[AM05+SOC] TiNiSi-type MnCoSi, +3% (001) biaxial strain, out-of-plane dimension fixed: net magnetic moment μ = 1.17 μB/atom
[PET-OMat-S (machine-learned potential)] Sn8Ge7Si in P3m1, #156, +0.5% equibiaxial strain in (11-20): E_strained − E_unstrained = 0.416 meV atom⁻¹, mean in-plane stress σ∥ (positive = tensile) = 0.452 GPa
[PBEsol+SOC] WFe2AuN in P4/mmm, #123, in the unit cell of CrFe2AuN: DOS within ~0.2 eV of EF = 1.091 states/eV per atom, highest spin moment of any atom = 1.537 μ_B, maximum absolute site-resolved orbital moment m_orb = 0.028 μ_B
[PBEsol] AgAlO2 in P6_3/mmc, #194, under +2.25% shear between [0001] and [11-20]: E_strained − E_unstrained = 0.330 meV atom⁻¹, stress in shear = 0.455 GPa